With HSE06, we obtain for Ti₄AlSiN₂ [No. 187] a DOS near E_F (about ±0.4 eV) of 0.339 states/eV per atom.
Calculations on A15 V3Pt [Pm-3n] with r2SCAN yield a DOS near E_F (about ±0.4 eV) of 1.151 states/eV per atom.
Calculations on Ca₂Ir₄InGe₃ [No. 21] with BLYP yield a DOS near E_F (about ±0.4 eV) of 0.429 states/eV per atom.
Calculations on Nb₂Cr₃Fe [No. 166] with TM yield a DOS near E_F (about ±0.4 eV) of 1.062 states/eV per atom, a spin polarisation near the Fermi level of 16.95 % and a largest local spin magnetic moment μ_spin of 1.862 μ_B.
With r2SCAN+rVV10+SOC, we obtain for Bi replacing Sn (Bi_Sn) in RhSn₂ [No. 140] (1 of 16 replaced) a DOS near E_F (about ±0.4 eV) of 0.371 states/eV per atom.
With LDA, we obtain for Ta replacing Ti (Ta_Ti) in Ti₂InN [No. 194] (1 of 16 replaced) a DOS near E_F (about ±0.4 eV) of 0.527 states/eV per atom.
Calculations on a neutral Pd vacancy (next to 2 Pd) in Sr3Pd3Si [P-1] (28-atom cell) with PBEsol yield a DOS near E_F (about ±0.4 eV) of 0.516 states/eV per atom.
Calculations on Ni₆Cu₄AlGa [No. 12] with PBEsol yield a DOS near E_F (about ±0.4 eV) of 0.505 states/eV per atom.
With HISS+SOC, we obtain for Zr substituting for La in La2RuNi3 [R-3m] (1 in 8) a DOS near E_F (about ±0.4 eV) of 0.505 states/eV per atom.
Calculations on the neutral B interstitial (Bᵢ) in SrAu₄Sb [No. 216] (24 atoms/cell) with HSE12s yield a DOS near E_F (about ±0.4 eV) of 0.247 states/eV per atom.
Calculations on a neutral Mo vacancy (V_Mo) in TiTaWMo [No. 216] (32 atoms/cell) with r2SCAN yield a DOS near E_F (about ±0.4 eV) of 1.170 states/eV per atom.
Calculations on V₂Pt₃Se₅Te₅ [No. 8] with r2SCAN+rVV10 yield a DOS near E_F (about ±0.4 eV) of 0.383 states/eV per atom, a spin polarisation near the Fermi level of 44.28 % and a largest local spin magnetic moment μ_spin of 1.494 μ_B.
Calculations on a neutral Si-on-Sn antisite in Ti4SnSiN2 [P-6m2] (32-atom cell) with r2SCAN+SOC yield a DOS near E_F (about ±0.4 eV) of 0.534 states/eV per atom.
With BEEF-vdW, we obtain for Mn₂Ni₉Sb [No. 123] a DOS near E_F (about ±0.4 eV) of 0.904 states/eV per atom, a spin polarisation near the Fermi level of -0.71 % and a largest local spin magnetic moment μ_spin of 3.274 μ_B.
Calculations on a neutral Ta antisite on the Mo site (Ta_Mo) (next to 1 Mo and 7 Ta) in Ta₄Mo₃ [No. 166] (28 atoms/cell) with r2SCAN yield a DOS near E_F (about ±0.4 eV) of 0.798 states/eV per atom.
With r2SCAN, we obtain for Sb replacing Sn (Sb_Sn) in fluorite-type PtSn₂ (1 of 16 replaced) a DOS near E_F (about ±0.4 eV) of 0.355 states/eV per atom.
Calculations on FeRhS₄ [No. 14] with r2SCAN yield a DOS near E_F (about ±0.4 eV) of 0.609 states/eV per atom.
Calculations on B2 ScAl with r2SCAN yield a DOS near E_F (about ±0.4 eV) of 0.460 states/eV per atom, a Voigt–Reuss–Hill shear modulus of 47.85 GPa, a VRH Young's modulus of 120.2 GPa, an elastic constant C11 of 101.5 GPa, an elastic constant C12 of 72.46 GPa and an elastic constant C44 of 100.2 GPa.
With r2SCAN, we obtain for Zr replacing Tm (Zr_Tm) in TmIr₂ [No. 227] (1 of 8 replaced) a DOS near E_F (about ±0.4 eV) of 1.447 states/eV per atom, a spin polarisation near the Fermi level of -51.73 %, a net spin magnetic moment per cell of 12.15 μ_B and a largest local spin magnetic moment μ_spin of 1.673 μ_B.
Calculations on a neutral Sr vacancy (V_Sr) (17-fold site) in Sr₃Ag₈In₃ [No. 12] (28 atoms/cell) with HSE06 yield a DOS near E_F (about ±0.4 eV) of 0.374 states/eV per atom.
With LDA, we obtain for Ga replacing Sn (Ga_Sn) (site 3 of 3) in NbSn₃S₇Se [No. 156] (1 of 9 replaced) a DOS near E_F (about ±0.4 eV) of 0.394 states/eV per atom.
With rev-vdW-DF2, we obtain for VMo₃Ge₅Si₃ [No. 6] a DOS near E_F (about ±0.4 eV) of 0.272 states/eV per atom.
With PBEsol, we obtain for Sc₂AuAl₃ [No. 166] a DOS near E_F (about ±0.4 eV) of 0.712 states/eV per atom.
Calculations on Ni replacing Au (Ni_Au) in LaAu₂ZnGa [No. 119] (1 of 10 replaced) with r2SCAN+rVV10 yield a DOS near E_F (about ±0.4 eV) of 0.582 states/eV per atom.
With HSE06, we obtain for Sc3Fe4Ge2Si2 [Immm] (remark: not the ground state) a DOS near E_F (about ±0.4 eV) of 0.330 states/eV per atom, a spin polarisation near the Fermi level of -20.09 % and a largest local spin magnetic moment μ_spin of 3.015 μ_B.
Calculations on MgIr₃ [No. 139] with r2SCAN yield a DOS near E_F (about ±0.4 eV) of 0.633 states/eV per atom.
With LDA, we obtain for Fe replacing Al (Fe_Al) (site 2 of 2) in Al₄Zr₂C₅ [No. 166] (1 of 12 replaced) a DOS near E_F (about ±0.4 eV) of 0.182 states/eV per atom.
Calculations on LaAgSi [Cmcm] with MS1 yield a DOS near E_F (about ±0.4 eV) of 0.427 states/eV per atom.
With r2SCAN, we obtain for Mg replacing Al (Mg_Al) (next to 4 N) in Al₃N₂As [No. 186] (1 of 24 replaced) a DOS near E_F (about ±0.4 eV) of 0.070 states/eV per atom.
With PBEsol, we obtain for a neutral Co antisite on the Cr site (Co_Cr) in InCr₄CoSe₈ [No. 216] (28 atoms/cell) a DOS near E_F (about ±0.4 eV) of 0.455 states/eV per atom, a spin polarisation near the Fermi level of 70.94 %, a net spin magnetic moment per cell of 16.8 μ_B and a largest local spin magnetic moment μ_spin of 2.914 μ_B.
Calculations on W replacing Ni (W_Ni) in L12 Ni₃Sn [No. 221] (1 of 24 replaced) with r2SCAN-L yield a DOS near E_F (about ±0.4 eV) of 0.753 states/eV per atom.
Calculations on VRuNiGa [No. 119] with PBEsol yield a DOS near E_F (about ±0.4 eV) of 0.763 states/eV per atom.